First-principles data

initially bare amorphous InGaZnO4, after replacing 1.7 O per nm² by S, 1.16 nm² cell by r2SCAN+rVV10 (remark: one patch of a glass that a learned potential made) -> initial-state mean Bader charge of the surface zinc atoms that go on to bond 1 added S 1.30 e, mean net atomic charge (Bader) after modification, surface Zn with 1 added S neighbors 1.17 e, mean interatomic distance, prior to modification, along the Zn–O back bonds that stay intact, for surface Zn binding 1 added S 1.970 angstrom, ⟨d(Zn–O)⟩ of the intact back bonds after modification for surface Zn bonded to 1 of the added S atoms 1.970 angstrom
α-cristobalite SiO2(101) with 4.9 Si-CH3 per nm², etch step (*O)3Si(CH3) + H2O(g) → (*O)3Si(OH) + CH4(g) (H2O replacing CH3), 1.63 nm² slab model by r2SCAN+rVV10 -> d(Si–O) of the new bond in the product 1.63 angstrom